| Crystal | Space group | System | Functional | Remark | Result | lab value |
|---|---|---|---|---|---|---|
| Bi<sub>2</sub>Cs<sub>2</sub>O<sub>5</sub> | P1, triclinic | - | DFT (PBEsol) | doubtful | directional harmonic mean hole mass ⟨1/m<sub>h</sub>*⟩⁻¹ 1.496 m_e | - |
| Ni | Fm-3m, cubic | - | DFT-LDA | - | magnetic moment 0.58 μ_B/atom | saturation moment per atom = 0.6 μB (bulk) |
| CuAgSr | P-6m2, hexagonal | (11-20) face, 8.9 Å film | DFT-LDA | - | density of states within about 0.2 eV of the Fermi energy 0.469 states/eV per atom | - |
| La<sub>4</sub>Ca<sub>2</sub>As<sub>3</sub>N<sub>2</sub> | I4/mmm, tetragonal | - | r2SCAN+D3(BJ)+SOC | - | density of states within about 0.4 eV of the Fermi energy 0.225 states/eV per atom | - |
| Sn<sub>3</sub>TiS<sub>3</sub>Se<sub>5</sub> | Pm, monoclinic | freestanding sheet, 2 layers | r2SCAN-L | doubtful | E<sub>vac</sub> − E<sub>CBM</sub> 5.83 eV | - |
| Ni<sub>4</sub>RuCo<sub>5</sub>Rh<sub>2</sub> | Cm, monoclinic | - | r2SCAN+rVV10 | - | density of states within about 0.4 eV of the Fermi energy 0.901 states/eV per atom; near-E<sub>F</sub> spin polarization -49.13 %; max. atomic spin moment m<sub>s</sub> 2.077 μ_B | - |
| MoTa<sub>2</sub>Si<sub>2</sub> | P4/mbm, tetragonal | - | DFT (PBEsol) | - | elastic modulus C<sub>33</sub> 308.7 GPa; elastic modulus C<sub>44</sub> 160.3 GPa; Poisson's ratio (Voigt–Reuss–Hill average) 0.264; polycrystalline longitudinal sound velocity 5.947 km s⁻¹; isotropic aggregate V<sub>S</sub> 3.366 km s⁻¹; θ<sub>D</sub> from the mean sound velocity 451.7 K | - |
| TiZrO<sub>4</sub> | P-42<sub>1</sub>m, tetragonal | (100) face, 4.7 Å film | HSE06 hybrid DFT | doubtful: it includes the strain energy of another functional's geometry | surface energy σ 0.90 J m⁻² | - |
| LaAcCs<sub>2</sub>S<sub>4</sub> | P2/m, monoclinic | V<sub>Cs</sub>[0] center (site 1 of 2), 32-atom cell | r2SCAN meta-GGA | - | total spin magnetic moment of the cell 0.994 μ_B; max. atomic spin moment m<sub>s</sub> 0.084 μ_B | - |
| GaSi<sub>2</sub>GeC<sub>3</sub>N | Pm, monoclinic | - | AFQMC | - | crystal binding energy relative to isolated atoms 5.776 eV per atom | - |
| Cd5SeTe4 | Imm2 | - | PET-OMat-S (machine-learned potential) | - | formation enthalpy -0.49 eV per atom | - |
| Sn<sub>3</sub>Pd<sub>2</sub>RhY<sub>2</sub>La | Amm2, orthorhombic | (010) face, 6.5 Å film | DFT (PBEsol) | - | E<sub>vac</sub> − E<sub>F</sub> 3.36 eV | - |
| Pb5S2SeTe2 | C2/m | (010) surface, 6.5 Å film | DFT (PBEsol) | - | surface energy σ 0.54 J m⁻² | - |
| Zr<sub>2</sub>Se<sub>3</sub>Te | C2/m, monoclinic | V<sub>Se</sub>[0] center (site 3 of 3), 36-atom cell, from the pure elements | r2SCAN+D3(BJ) | - | E<sub>form</sub> 3.33 eV | - |
| In<sub>2</sub>PSb | P1, triclinic | S<sub>Sb</sub> center (site 2 of 2), 1 in 9 | DFT (PBEsol) | - | calculated energy gap between occupied and unoccupied states 0.000 eV | - |
| YPtNi | P31m | Fe substituting for Ni (next to 6 Pt and 3 Y), 1 in 9 | PBEsol+DMFT | - | largest screened d-shell local moment in the paramagnetic phase 2.300 μ_B; largest instantaneous d-electron local moment 2.570 μ_B | - |
| SnPbS<sub>2</sub> | C2/m, monoclinic | (010) face, 10.3 Å film | DFT (PBEsol) | - | surface energy σ 0.46 J m⁻² | - |
| SnAlZr<sub>10</sub>Sb<sub>4</sub> | C2, monoclinic | Sb<sub>i</sub>[0] center, 32-atom cell | DFT-LDA | - | density of states within about 0.4 eV of the Fermi energy 0.705 states/eV per atom | - |
| Mg3Cd3Se4Te2 | P1 | neutral Mg vacancy (site 1 of 3), 24-atom cell | DFT (PBEsol) | doubtful: the moment doesn't fit the electron count, so bands are partly filled on this k-mesh | total spin magnetic moment of the cell 1.165 μ_B; max. atomic spin moment m<sub>s</sub> 0.182 μ_B | - |
| Sn<sub>2</sub>VBaF<sub>8</sub> | P-1, triclinic | (010) face, 16.5 Å film | HSE06 hybrid DFT | - | max. atomic spin moment m<sub>s</sub> 2.435 μ_B | - |
| InCu<sub>10</sub>La | Pmmm, orthorhombic | V<sub>Cu</sub>[0] center (site 5 of 5), 24-atom cell, from the pure elements | optPBE-vdW | doubtful: it includes the strain energy of another functional's geometry | E<sub>form</sub> 0.74 eV | - |
| Fe<sub>4</sub>ScAs<sub>2</sub> | P4<sub>2</sub>/mnm, tetragonal | (100) face, 10.4 Å film | DFT (PBEsol) | - | density of states within about 0.2 eV of the Fermi energy 0.982 states/eV per atom; near-E<sub>F</sub> spin polarization 14.30 %; max. atomic spin moment m<sub>s</sub> 2.419 μ_B | - |
| cubic K<sub>2</sub>SiH<sub>6</sub> | Fm-3m, cubic | Cl<sub>H</sub> center, 1 in 24 | DD-RSH-CAM | - | calculated largest energy gap near the Fermi level 4.681 eV; calculated energy gap between occupied and unoccupied states 4.681 eV | - |
| Cr<sub>3</sub>B<sub>2</sub> | P4/mbm, tetragonal | (101) face, 7.6 Å film | DFT (PBEsol) | doubtful: the cells may be in different spin or electronic states, so their differences needn't come from the stated change | E<sub>vac</sub> − E<sub>F</sub> 4.27 eV | - |